DFT results

According to RPBE//r2SCAN+rVV10, the reaction O-WCl4* + BH3 → O-WHCl3* + BH2Cl (ligand swap with a co-reactant; following O-H* + WCl5 → O-WCl4* + HCl; the grafted W is bonded to one O and one OH of the surface) on hydroxylated (101) surface of α-cristobalite SiO₂, 4.9 OH nm⁻², all single silanols (surface cell area 1.63 nm²) (remark: not checked against measurements) has an adsorption energy prior to reaction, negative for binding of -0.91 eV, an energy change on going from the separated reactants to the separated products of -0.52 eV, a ΔE_rxn from the separated reactants to the separated products, at the most favourable site found of -0.18 eV, an E_rxn with the gaseous product still adsorbed, relative to the separated reactants of -0.71 eV and an E_des (product) of 0.19 eV. According to rev-vdW-DF2//r2SCAN+rVV10, the etch step (*Si)3SiCl + HF(g) → (*Si)2SiClF + *SiH (HF breaking the Si-Si back bond) on H-terminated Si(111) (one H per surface Si atom) (1.15 nm² supercell) (remark: not checked against measurements) has a pre-reaction adsorption energy (negative = favorable) of -0.22 eV.